DFT results

Mo₅Ge₃C (space group P6₃/mcm) | DFT (PBEsol) | DOS near E_F (about ±0.4 eV) 0.725 states/eV per atom
Ru₅Pt₃ (space group Cmm2) | r2SCAN+D3(BJ)-ATM | DOS near E_F (about ±0.4 eV) 1.161 states/eV per atom
TiCo (space group Immm) | DFT (r2SCAN) | DOS near E_F (about ±0.4 eV) 0.548 states/eV per atom
MoAl₅ (space group R3̄c), bismuth replacing aluminum (next to 10 Al and 2 Mo), Bi doping level: 10% | DFT (r2SCAN) | DOS near E_F (about ±0.4 eV) 0.392 states/eV per atom
Hf₄ZrTiN₆ (space group P3), neutral missing nitrogen atom, supercell size: 36 atoms | DFT (r2SCAN) | DOS near E_F (about ±0.4 eV) 0.294 states/eV per atom
La₃Y₂Sn₃ (space group P6₃/mcm), neutral yttrium self-interstitial, supercell size: 32 atoms | rMS-RPBEl | DOS near E_F (about ±0.4 eV) 0.916 states/eV per atom
Y₆Sb₂AsTe₃ (space group P1̄) | DFT (PBEsol) | DOS near E_F (about ±0.4 eV) 0.358 states/eV per atom
Y₃Sc₂ (space group R3̄m), neutral yttrium antisite on the scandium site, supercell size: 35 atoms | SOGGA11 | DOS near E_F (about ±0.4 eV) 1.721 states/eV per atom
HfWC (space group P31m), neutral C vacancy (site 2 of 2), 27-atom cell | HISS | DOS near E_F (about ±0.4 eV) 0.358 states/eV per atom
Mg₃RuPd₂Sn₃ (space group P6̄2m), gallium replacing tin, on 1 of 9 sublattice sites | HSEsol | DOS near E_F (about ±0.4 eV) 0.317 states/eV per atom
ScZr₃Rh₁₂ (space group P4/mmm), neutral zirconium antisite on the rhodium site (site 4 of 5), supercell size: 32 atoms | DFT (r2SCAN) | DOS near E_F (about ±0.4 eV) 0.760 states/eV per atom
Ti5Ru4Ga (space group P4/mmm), neutral Ru-on-Ga antisite, 40-atom cell | DFT (PBEsol) | DOS near E_F (about ±0.4 eV) 0.477 states/eV per atom